alpha-TeO2 (space group P41212), (101) surface, 12.2 Å film; HISS; calculated energy band gap: 4.27 eV [measured: bulk TeO2 (α, P41212): optical gap 3.75 eV]
ScTl5S4 (space group C2/m, No. 12), 2D slab, 2-layer stack; HSE06 hybrid DFT (remark: doubtful: the cells may differ in a second way, such as a distortion that only some of them made, so their differences needn't come from the stated change); calculated energy band gap: 1.13 eV